| Crystal | Space group | Case | Theory | Computed energy band gap [eV] | lab value |
|---|---|---|---|---|---|
| Hg1 S1 | R3m | - | DFT-LDA | 0.00 | Hg1 S1 (red Hg1 S1, P3121): band gap = 2.1 eV |
| Ba1 Li4 Sb2 | R-3m | +6.75% shear strain between [0001] and [11-20] | PBEsol+D3(BJ) | 0.20 | - |
| Nb1 P2 | P6/mmm | - | MS2 | 0.00 | - |
| Au1 Cu1 In2 Si4 | P3m1 | - | BEEF-vdW | 0.00 | - |
| HfTi4C5 | R-3m | - | HSE | 0.00 | - |
| As1 Ca1 N1 Sr2 | Imma | - | r²SCAN | 0.71 | - |
| Bi1 Cs1 In1 K1 | R3m | at 0.5 GPa | HSE12s | 0.60 | - |
| Ca2SbTaO6 | R-3 | at 6 GPa | GLLB-SC | 2.62 | - |
| B4 Cr2 In1 V1 | Pmmm | - | AM05 | 0.00 | - |
| Pb1 S4 Tl2 Zn2 | C2/m | - | OFR2 | 1.34 | - |
| Co5 Ta4 | I4/mmm | - | SCAN | 0.00 | - |
| Au3 Mg1 | I4/mmm | -1% uniaxial strain along [001] | GGA-PBEsol | 0.00 | - |
| La3Mg5ScGa6 | F222 | on the lattice of La3Y5ScGa6 | GGA-PBEsol | 0.00 | - |
| N3 O1 Sc2 Ta1 | Immm | - | GGA-PBEsol | 0.00 | - |
| Sc5RhCu4 | P4/mmm | - | TM | 0.00 | - |
| MgZnGe | P63/mmc | - | HSEsol | 0.00 | - |